DFT results

1. trigonal Hg$_{3}$PbSSe$_{3}$ in P3m1, No. 156, -4.5% equibiaxial strain in (0001): vdW-DF (remark: doubtful: the gap is so narrow that the bands may be crossed or inverted) computed band gap 0.04 eV
2. rhombohedral intermetallic WPtNi$_{2}$Al$_{4}$ in R3m, No. 160: r2SCAN D$_{calc}$ 9.434 g cm⁻³, nearest-neighbor distance averaged over all atoms 2.517 Å, cell parameter a 4.197 Å, unit-cell edge length c 20.92 Å, average nearest-neighbor distance at the 14-coordinate W site 2.790 Å
3. orthorhombic intermetallic Pt$_{10}$SnPb in Pmmm, No. 47: PET-MAD-S 1.6 (machine-learned potential) bulk modulus B 189 GPa
4. monoclinic AlKSeTe in P2$_{1}$, No. 4: HSE06 heat of formation -1.08 eV/atom
5. kyanite (Al2SiO5) in P-1, +2% biaxial strain in the (001) plane: HSE06 (remark: doubtful: a label or description may not fit the structure that was computed) computed direct band gap 7.507 eV [experiment: unstrained Al2SiO5 (kyanite, P-1): band gap 9.4 eV (300 K, normal-incidence specular reflectance)]
6. tetragonal intermetallic MnIr$_{3}$ in I4/mmm, No. 139, magnetic moments in a 120° spiral: PBEsol electronic DOS in a window of about ±0.4 eV centered on the Fermi energy 0.935 states/eV per atom, maximum local spin moment 2.360 Bohr magnetons, energy difference ΔE with respect to the FM-initialised solution -34.69 meV per Mn atom
7. tetragonal SnGe$_{3}$ (tin germanide) in P-4m2, No. 115: GFN1-xTB (tight binding) lowest optical phonon frequency at Γ (imaginary shown as negative) 48.38 cm-1
8. Cs₂KYBr₆ in No. 225, (001) plane strained biaxially by +2.4%: r²SCAN-L (remark: doubtful) hole eff. mass (directional harmonic avg.) 2.195 m_0